First-principles data

Within r2SCAN with HSE06 band edges, Al substituting for Si (Al_Si) in monoclinic yttrium disilicate (No. 11) (2e site at (0.15, 0.25, 0.57), most favorable growth conditions for the defect) (remark: further charges may be stable) is found to have an E_form (E_F at midgap) of 0.11 eV.
The (010) surface of Cu3PSe2S2 (Pmn21) (ending in Cu2S2 over CuPSe, from the bulk band edges) was studied in r2SCAN, where its electron affinity χ equals 4.13 eV.
a (102)-oriented monoclinic Au3 Ba4 Sr1 surface (No. 9) (outermost layer BaAu0.5 (out of Ba4SrAu2), subsurface a half-occupied layer of Au, Ba3Sr0.5Au1.5 (out of Ba4SrAu2) and Au and, on the other side, outermost layer BaSr0.5Au0.5 (out of Ba4SrAu2), subsurface a half-occupied layer of Au, Ba3SrAu1.5 (out of Ba4SrAu2) and Au) was studied in r2SCAN, where its mean specific surface energy equals 0.50 J/m² and its average of the principal surface stresses (mean of both faces, tension positive) equals 0.2 N/m.
Within r2SCAN, the (111) surface of Cu2ZrIn (Fm-3m) (ending in half a plane of In over Cu) is found to have a specific surface energy of 1.69 J/m².